Calculated properties

Task: estimate the the try's gap plus its shift to 300 K, by r2SCAN's harmonic phonons, and in part a learned potential's expansion of a structure that it relaxed and DFT didn't result for BeAl2SiN4 in I-42m.
Answer: band gap at 300 K using r2SCAN phonons 3.61 eV